Computed values

compound  system  functional  remark  nearest-neighbor distance from the molecule's Cl to surface H [Å]  nearest-neighbor distance from the molecule's Mo to surface O [Å]  h(Mo) of the precursor above the uppermost heavy atom of the unperturbed layer [Å]  total Bader charge of the adsorbed molecule [e]
a-Al2O3 with a surface OH coverage of 7.2 per nm²  MoCl5 adsorbed on a full inhibitor layer of 1,3-diisopropylimidazol-2-ylidene (bound by IiPr → IiPr*; 0.9 per nm²), 1.11 nm² of surface per supercell  r²SCAN+rVV10  one patch of a glass that a learned potential made; the slab has a lower form  2.28  2.03  -1.5  -0.25